{"formula": "pseudomorphic Co on Rh(110)", "xc": "rev-vdW-DF2", "remark": "the same calculation in r2SCAN+rVV10 missed its lab check on wetting; two layers have merged into one denser, buckled layer", "energy per atom to add monolayer 3 from the unstrained bulk metal [eV]": -0.12}
{"formula": "pseudomorphic Rh on Ni(100)", "xc": "DFT-PBEsol", "remark": "the same calculation in r2SCAN+rVV10 missed its lab check on wetting; the program warned about an electronic state", "energy per atom to add monolayer 3 from the unstrained bulk metal [eV]": 0.34, "energy per atom to bury the first monolayer under the substrate's top layer [eV]": 0.12}
{"formula": "pseudomorphic Pt film on Al(110)", "xc": "DFT-PBEsol", "remark": "the same calculation in r2SCAN+rVV10 missed its lab check on wetting; the first layer mixes with or tears the substrate; a layer relaxed to another structure in this method; a form with a torn or sheared substrate is lower; includes a change of the substrate itself", "energy per atom to add monolayer 3 from the unstrained bulk metal [eV]": -0.05}
{"formula": "pseudomorphic Ir film on Al(110)", "xc": "DFT-PBEsol", "remark": "the same calculation in r2SCAN+rVV10 missed its lab check on wetting; the first layer mixes with or tears the substrate; a form with a torn or sheared substrate is lower", "energy per atom to add monolayer 3 from the unstrained bulk metal [eV]": -0.13, "energy to add 2 monolayers together from the unstrained bulk metal, per cell with one atom in each [eV]": 0.42}